Calculated properties

[r2SCAN] Pd8Cu2Al in #12: plasma frequency = 4.02 eV, rms Fermi velocity = 3.28 ×10⁵ m/s, resistivity times mean free path = 13.2 ×10⁻¹⁶ Ω m², lowest plasma frequency = 3.48 eV, highest plasma frequency = 4.56 eV, resistivity times mean free path along best axis = 11.6 ×10⁻¹⁶ Ω m²
[r2SCAN] CuAuSi in F-43m: plasma frequency = 8.92 eV, rms Fermi velocity = 11.7 ×10⁵ m/s, resistivity times mean free path = 7.33 ×10⁻¹⁶ Ω m²
[r2SCAN] Ni5Pd in #65: plasma frequency = 6.71 eV, rms Fermi velocity = 4.00 ×10⁵ m/s, resistivity times mean free path = 5.72 ×10⁻¹⁶ Ω m², lowest plasma frequency = 6.68 eV, highest plasma frequency = 6.75 eV, resistivity times mean free path along best axis = 5.55 ×10⁻¹⁶ Ω m²
[r2SCAN] LaAu8Ga4 in I4/mmm: plasma frequency = 5.29 eV, rms Fermi velocity = 7.76 ×10⁵ m/s, resistivity times mean free path = 14.6 ×10⁻¹⁶ Ω m², lowest plasma frequency = 4.87 eV, highest plasma frequency = 6.04 eV, resistivity times mean free path along best axis = 11.3 ×10⁻¹⁶ Ω m²
[r2SCAN] Sr2Pt4GaSi3 in #115: plasma frequency = 4.54 eV, rms Fermi velocity = 5.40 ×10⁵ m/s, resistivity times mean free path = 13.5 ×10⁻¹⁶ Ω m², lowest plasma frequency = 3.03 eV, highest plasma frequency = 5.13 eV, resistivity times mean free path along best axis = 10.5 ×10⁻¹⁶ Ω m²
[r2SCAN] Ca2Cu15Ag2 in #166: plasma frequency = 5.58 eV, rms Fermi velocity = 7.44 ×10⁵ m/s, resistivity times mean free path = 12.5 ×10⁻¹⁶ Ω m², lowest plasma frequency = 5.18 eV, highest plasma frequency = 6.31 eV, resistivity times mean free path along best axis = 10.4 ×10⁻¹⁶ Ω m²
[r2SCAN] Sc2CrFe3 in #194: plasma frequency = 2.96 eV, rms Fermi velocity = 2.74 ×10⁵ m/s, resistivity times mean free path = 18.4 ×10⁻¹⁶ Ω m², lowest plasma frequency = 2.88 eV, highest plasma frequency = 3.01 eV, resistivity times mean free path along best axis = 17.6 ×10⁻¹⁶ Ω m²
[r2SCAN] CuAg2Ga8 in Immm: plasma frequency = 6.62 eV, rms Fermi velocity = 10.2 ×10⁵ m/s, resistivity times mean free path = 12.1 ×10⁻¹⁶ Ω m², lowest plasma frequency = 4.99 eV, highest plasma frequency = 7.67 eV, resistivity times mean free path along best axis = 9.52 ×10⁻¹⁶ Ω m²
[r2SCAN] BaPd2GaAl2 in #63: plasma frequency = 3.37 eV, rms Fermi velocity = 4.43 ×10⁵ m/s, resistivity times mean free path = 21.1 ×10⁻¹⁶ Ω m², lowest plasma frequency = 3.10 eV, highest plasma frequency = 3.59 eV, resistivity times mean free path along best axis = 15.7 ×10⁻¹⁶ Ω m²
[r2SCAN] Ba2Cu5Ga4 in #69: plasma frequency = 4.12 eV, rms Fermi velocity = 5.58 ×10⁵ m/s, resistivity times mean free path = 17.2 ×10⁻¹⁶ Ω m², lowest plasma frequency = 3.19 eV, highest plasma frequency = 5.05 eV, resistivity times mean free path along best axis = 12.1 ×10⁻¹⁶ Ω m²
[r2SCAN] CoNi in #51: plasma frequency = 6.85 eV, rms Fermi velocity = 6.08 ×10⁵ m/s, resistivity times mean free path = 7.94 ×10⁻¹⁶ Ω m², lowest plasma frequency = 6.28 eV, highest plasma frequency = 7.48 eV, resistivity times mean free path along best axis = 6.72 ×10⁻¹⁶ Ω m²
[r2SCAN] MgAl in #88: plasma frequency = 4.85 eV, rms Fermi velocity = 6.99 ×10⁵ m/s, resistivity times mean free path = 15.8 ×10⁻¹⁶ Ω m², lowest plasma frequency = 4.24 eV, highest plasma frequency = 5.13 eV, resistivity times mean free path along best axis = 14.5 ×10⁻¹⁶ Ω m²